Computed values

Task: estimate the r²SCAN+rVV10 result for the reaction Ru(EtCp)2 → C14H17Ru* + H* (by C-H scission; Ru(EtCp)2 = bis(ethylcyclopentadienyl)ruthenium) at a full inhibitor layer of 1,2,4-triazole (bound by triazole → C2H3N3*; 3.8 per nm²), less one molecule per cell, on clean Ru(0001) surface (1.57 nm² cell).
Answer: reacting C-H distance at the transition state 1.49 angstrom, reacting H-Ru distance at the transition state 1.67 angstrom and reacting C-Ru distance at the transition state 2.69 angstrom